First-principles data

compound & symmetry & system & method & remark & result \\
\hline
corundum (aluminum oxide) & - & Ca_Al–Cu_i center, charge +1, spin 1/2, about C1 symmetry, nucleus: O with 1 Cu at 1.86 Å, 3 Al at 1.87 to 2.08 Å and 1 Ca at 2.31 Å, 1.86 Å from the atom with the most spin & DD-PBE0 on HSE06 geometries & - & isotropic ¹⁷O hyperfine coupling a -39.1 MHz; axial ¹⁷O hyperfine coupling b (A∥ = a + 2b) -17.8 MHz; quadrupole coupling eQVzz/h of ¹⁷O -2.79 MHz; net spin on the atom (in its Voronoi cell) 0.093 electrons \\
α-quartz SiO2 & P3221 & Zr on Si's site next to Zr on Si's site, charge +1, spin 1/2, about C1 symmetry, nucleus: O with 1 Si at 1.62 Å and 1 Zr at 1.93 Å, 2.47 Å from the atom with the most spin & PBEsol on HSE06 geometries & - & isotropic ¹⁷O hyperfine coupling a -16.3 MHz; axial ¹⁷O hyperfine coupling b (A∥ = a + 2b) -19.6 MHz; quadrupole coupling eQVzz/h of ¹⁷O -2.12 MHz; net spin on the atom (in its Voronoi cell) 0.121 electrons \\
monoclinic zirconium dioxide & - & Ga_Zr defect, charge 0, spin 1/2, about C1 symmetry, nucleus: O with 3 Zr at 2.05 to 2.20 Å, 2.73 Å from the atom with the most spin & PBEsol on HSE06 geometries & a lower, rearranged state exists & isotropic ¹⁷O hyperfine coupling a -7.23 MHz; axial ¹⁷O hyperfine coupling b (A∥ = a + 2b) -12.7 MHz; net spin on the atom (in its Voronoi cell) 0.081 electrons \\
baddeleyite-type hafnia & - & Nb_Hf–V_O center, charge -1, spin 1, on the O site with 4 Hf at a mean 2.20 Å, about C1 symmetry, nucleus: O with 3 Hf at 2.04 to 2.13 Å, 3.52 Å from the atom with the most spin & PBEsol on HSE06 geometries & - & isotropic ¹⁷O hyperfine coupling a -3.22 MHz; axial ¹⁷O hyperfine coupling b (A∥ = a + 2b) -1.66 MHz; net spin on the atom (in its Voronoi cell) 0.036 electrons \\
ordered Hf0.5Zr0.5O2 & Pc, no. 7 & S_O defect, polar orthorhombic phase, Hf and Zr in alternate (001) planes, charge +3, spin 1/2, on the O site with 2 Hf and 1 Zr at a mean 2.11 Å, about C1 symmetry, nucleus: O with 2 Hf at 2.01 to 2.14 Å and 2 Zr at 2.23 to 2.33 Å, 4.15 Å from the atom with the most spin & DD-PBE0 on HSE06 geometries & this charge is never the stable one & isotropic ¹⁷O hyperfine coupling a -4.16 MHz; axial ¹⁷O hyperfine coupling b (A∥ = a + 2b) -3.03 MHz; quadrupole coupling eQVzz/h of ¹⁷O -1.48 MHz; net spin on the atom (in its Voronoi cell) 0.017 electrons \\
beta-gallium(III) oxide & C2/m, no. 12 & Ca_Ga defect, charge +1, spin 1, on the Ga site with 6 O at a mean 2.00 Å, about C1 symmetry, nucleus: O with 2 Ga at 1.88 Å and 1 Ca at 2.24 Å, 3.45 Å from the atom with the most spin & DD-PBE0 on HSE06 geometries & - & isotropic ¹⁷O hyperfine coupling a -40.9 MHz; axial ¹⁷O hyperfine coupling b (A∥ = a + 2b) -45.9 MHz; quadrupole coupling eQVzz/h of ¹⁷O -7.86 MHz; net spin on the atom (in its Voronoi cell) 0.577 electrons \\
magnesium oxide & Fm-3m, no. 225 & F_O–V_Mg center, charge 0, spin 1/2, about C4v symmetry, nucleus: O with 6 Mg at 2.08 to 2.14 Å, 2.94 Å from the atom with the most spin, mean of 4 alike & DD-PBE0 on HSE06 geometries & HSE06, which gave the structure, may spread the hole too far & isotropic ¹⁷O hyperfine coupling a -2.54 MHz; axial ¹⁷O hyperfine coupling b (A∥ = a + 2b) -4.16 MHz; quadrupole coupling eQVzz/h of ¹⁷O -0.66 MHz; net spin on the atom (in its Voronoi cell) 0.022 electrons \\
rutile germania & P42/mnm, no. 136 & Tc_Ge defect, charge 0, spin 3/2, about D2h symmetry, nucleus: O with 2 Ge at 1.86 to 1.89 Å and 1 Tc at 1.97 Å, 1.97 Å from the atom with the most spin, mean of 4 alike & PBEsol on HSE06 geometries & - & isotropic ¹⁷O hyperfine coupling a 0.64 MHz; axial ¹⁷O hyperfine coupling b (A∥ = a + 2b) -4.05 MHz; quadrupole coupling eQVzz/h of ¹⁷O 6.36 MHz; net spin on the atom (in its Voronoi cell) 0.113 electrons \\
hafnium silicate & I41/amd, no. 141 & Ti_Hf defect, charge +1, spin 1/2, about C1 symmetry, nucleus: O with 1 Si at 1.65 Å and 2 Hf at 2.17 to 2.26 Å, 2.41 Å from the atom with the most spin & PBEsol on HSE06 geometries & - & isotropic ¹⁷O hyperfine coupling a -20.5 MHz; axial ¹⁷O hyperfine coupling b (A∥ = a + 2b) -33.0 MHz; quadrupole coupling eQVzz/h of ¹⁷O 2.55 MHz; net spin on the atom (in its Voronoi cell) 0.209 electrons \\
wurtzite zinc oxide & - & Re_Zn defect, charge +2, spin 3/2, about Cs symmetry, nucleus: O with 3 Zn at 2.03 to 2.07 Å and 1 Re at 2.04 Å, 2.04 Å from the atom with the most spin & DFT-HSE06 & - & isotropic ¹⁷O hyperfine coupling a -1.77 MHz; axial ¹⁷O hyperfine coupling b (A∥ = a + 2b) 3.40 MHz; quadrupole coupling eQVzz/h of ¹⁷O -2.30 MHz; field-gradient asymmetry η 0.00; net spin on the atom (in its Voronoi cell) 0.125 electrons; net s spin on the atom (in its PAW sphere) 0.001 electrons \\